r²SCAN predicts that the (110) facet of monoclinic ZnAs₂ has a surface energy per unit area of 0.45 J/m2. HSE gives Rb2Cu2SnTe4 [Ibam] a calculated minimum direct energy gap of 1.24 eV and a calculated band gap including spin-orbit coupling of 1.05 eV. r2SCAN+D4 predicts that Sb₃AsTe₆ [Cm, No. 8] has a rigidity modulus of 18 GPa and a Young's modulus of 45 GPa. r2SCAN+rVV10 predicts that Tl₂MnCl₄ [P2₁/m, No. 11] has a formation energy from the elements of -1.39 eV per atom. r²SCAN predicts that Zr₃Te [I-4, No. 82] has a formation energy from the elements of -0.58 eV per atom. GGA-PBEsol gives LiBa₃Mg [Cmcm, No. 63] a V/N of 43.8 Å^3/atom. r²SCAN gives PrAgAl [Imm2, No. 44] a formation energy from the elements of -0.43 eV per atom. r²SCAN gives Sc5AsSe4 [Immm] a V/N of 20.4 Å^3/atom. optB86b-vdW predicts that AgTe₅ [Cmcm, No. 63] has a formation energy from the elements of 0.00 eV per atom. r²SCAN predicts that ZnSc₃Zr₅N₈ [R3m, No. 160] (no spin) has a formation energy from the elements of -1.47 eV per atom. the study of a defect (r2SCAN+rVV10, against HSE06's band edges) gives an In atom occupying an As lattice site (InAs) in realgar (As₄S₄) [P2₁/c, No. 14] an E_form (mid-gap Fermi level, growth conditions favoring the defect) of 1.32 eV. r²SCAN gives ScHf₂Sn [Cmcm, No. 63] a density of 9.91 g/cm3, a decomposition energy (negative if stable) of 135 meV/atom, a cohesive energy per atom of 5.31 eV per atom and a DOS at the Fermi level of 0.66 per eV per atom. r²SCAN gives Dy₂Au₃Ga₅ [Ibam, No. 72] a V/N of 19.2 Å^3/atom. r²SCAN gives Ca₄(CN₂)N₂ [Pnma, No. 62] a magnetic moment of 0.00 μ_B/atom. r²SCAN gives La2Ni4GeP3 [P4mm] a V/N of 15.9 Å^3/atom. a hydrogen-like model (on r2SCAN's band mass) gives a Sn atom occupying an In lattice site (SnIn) in bixbyite In₂O₃ [Ia-3, No. 206] (remark: a hydrogen-like estimate) a donor level below the CBM (HSE06) of 0.03 eV and a HSE06-calculated depth ΔE of the deepest defect level from the closer of E_c and E_v of 0.03 eV.